DFT results

| Compound | Symmetry | Method | Result |
|---|---|---|---|
| Nd3OsO7 | Cmcm | r2SCAN | mean Bader charge (Nd) 2.22 e; mean Bader charge (Os) 2.34 e; mean Bader charge (O) -1.28 e |
| orthorhombic ErCuP2 | #62 | r2SCAN | nearest neighbours (P–P) 2.34 Å; nearest neighbours (Cu–P) 2.39 Å; nearest neighbours (Er–P) 2.82 Å |
| La5Sb4S | Immm | r2SCAN+rVV10 | unscreened plasma energy of free electrons 2.69 eV; least unscreened plasma energy over polarisations 2.42 eV; lowest plasmon 0.81 eV; width of clear window above plasmon 0.16 eV; sunlight absorbed by an opaque piece 65 %; daylight through a 10 nm film 42 % |
| C17H12O5 | P21 | r2SCAN+rVV10 | nearest neighbours (C–H) 1.08 Å; nearest neighbours (C–O) 1.24 Å; nearest neighbours (C–C) 1.35 Å |
| orthorhombic Pt3Cu2In | #65 | r2SCAN | reflectance (450 nm) 57 %; reflectance (550 nm) 54 %; reflectance (633 nm) 58 %; reflectance (650 nm) 58 % |
| Sc6Pd2Si | P-62m | r2SCAN | field gradient Vzz (Pd) -4.59 ×10²¹ V/m²; field gradient's asymmetry (Pd) 0.00; quadrupole coupling size (Pd) 73.2 MHz; highest NQR line (Pd) 22.0 MHz; field gradient Vzz (Si) -1.55 ×10²¹ V/m²; field gradient's asymmetry (Si) 0.00 |
| orthorhombic Cs5SiP3 | #62 | r2SCAN+rVV10 | electrons per atom (filled shells, Cs 5p) 5.9; band centre from the valence band top (filled shells, Cs 5p) -9.76 eV; electrons per atom (filled shells, Si 3p) 2.6; electrons per atom (filled shells, P 3p) 4.4; band centre from the valence band top (filled shells, P 3p) -1.35 eV |
| C2H9NO6P2 | P-1 | r2SCAN+rVV10 | hole mass (at 13° from the normal to the bc plane) 1.7 m_e; hole mass (at 22° from b) 5.0 m_e; hole mass (at 19° from the normal to the ab plane) 11 m_e |
| monoclinic BaNp4O12 | #12 | r2SCAN+U | electrons per atom (filled shells, Ba 5p) 5.9; band centre from the valence band top (filled shells, Ba 5p) -11.10 eV; electrons per atom (filled shells, Np 6d) 1.5; band centre from the valence band top (filled shells, Np 6d) -3.75 eV; electrons per atom (filled shells, Np 5f) 3.6; band centre from the valence band top (filled shells, Np 5f) -1.89 eV |
| rhombohedral MnWO3 | #148 | r2SCAN+U | electron mass (in the ab plane) 1.2 m_e; electron mass (along c) 1.6 m_e |
| cubic BaPtSn | #198 | HSE06 | calculated band gap 0.00 eV |
| Cu3O2Cl2 | P-1 | r2SCAN+rVV10 | energy of formation -0.74 eV per atom |
| magnesiotaaffeite-2N'2S (Mg3BeAl8O16) | - | r2SCAN | mean Bader charge (Mg) 1.74 e; mean Bader charge (Be) 1.76 e; mean Bader charge (Al) 2.59 e; mean Bader charge (O) -1.73 e |
| CaMg2Pd2As2 | R-3m | r2SCAN | unscreened plasma energy of free electrons 3.50 eV; least unscreened plasma energy over polarisations 3.41 eV; lowest plasmon 14.22 eV; sunlight absorbed by an opaque piece 58 %; daylight through a 10 nm film 42 %; width of hyperbolic range 0.00 eV |
| Na3MnTi2Se6 | P-1 | r2SCAN | net moment 0.50 μB per atom |
| triclinic C26H48Cl2P2Pd | #1 | r2SCAN+rVV10 | bulk modulus 12 GPa |
| cubic NdRh3B | #221 | r2SCAN | shear modulus 83.5 GPa; Young's modulus 218 GPa; Poisson ratio 0.30; density 10.2 g/cm³; hydrostatic bulk modulus 185 GPa; universal anisotropy index 0.23 |
| C13H20N2O5 | C2/c | r2SCAN + SOC | valence spin splitting 0.00 meV; valence spin splitting coefficient α 0.00 eV Å; conduction spin splitting 0.00 meV; conduction spin splitting coefficient α 0.00 eV Å |
| monoclinic BaBeUS4 | #11 | r2SCAN | effective density of valence states at 300 K 1.6e+20 per cm³; distance to the next valence band of its spin 0.00 eV; distance to the valence top of the other spin 0.31 eV |
| IrIn3F | Cmmm | r2SCAN+rVV10 | width of hyperbolic range 0.18 eV; mean interband ε2 from 800 to 2500 nm 2.4 |
| cubic ZrFe4Sn | #216 | r2SCAN | site moments (Zr) -0.65 μB; site moments (Fe) 2.78 μB |
| Ba7Rh2Ag2 | P-1 | r2SCAN | volume 38.6 Å³ per atom |
| tetragonal PdAgAu2 | #123 | r2SCAN | plasma frequency 7.10 eV; rms Fermi velocity 11.2 ×10⁵ m/s; resistivity times mean free path 11.1 ×10⁻¹⁶ Ω m²; lowest plasma frequency 6.61 eV; highest plasma frequency 7.34 eV; resistivity times mean free path along best axis 10.7 ×10⁻¹⁶ Ω m² |
| hexagonal Ta2Fe3Co | #194 | r2SCAN | magnetisation 1.19 T; spin polarisation at Fermi level 3 % |
| Ca2LaInN | P4/mmm | r2SCAN+rVV10 | colour CIELAB (L*) 67; colour CIELAB (a*) -1; colour CIELAB (b*) -3; colour CIELAB (C*) 3 |
| tetragonal Sr2ScO4 | #139 | r2SCAN | colour CIELAB (L*) 41; colour CIELAB (a*) 30; colour CIELAB (b*) 28; colour CIELAB (C*) 41 |
| ScMgAuZn | F-43m | r2SCAN | interband ε2 (3 eV) 14; interband ε2 (5 eV) 6.9 |
| FePd2Ag | R-3m | r2SCAN | net moment 0.93 μB per atom |
| Ag3CrF7 | Cm | r2SCAN+U | mean Bader charge (Ag) 0.96 e; mean Bader charge (Cr) 2.08 e; mean Bader charge (F) -0.71 e |
| orthorhombic K2As3 | #69 | r2SCAN+rVV10 | shear modulus 9.3 GPa; Young's modulus 23.9 GPa; Poisson ratio 0.28; density 3.27 g/cm³; hydrostatic bulk modulus 17.1 GPa; universal anisotropy index 0.75 |
| orthorhombic YOsB2 | #62 | r2SCAN | shear modulus 136 GPa; Young's modulus 338 GPa; Poisson ratio 0.24; density 10 g/cm³; hydrostatic bulk modulus 214 GPa; universal anisotropy index 0.22 |
| trigonal Ba3Ag2Zn2P4 | #164 | r2SCAN+rVV10 | states at the Fermi level 0.030 per eV per atom |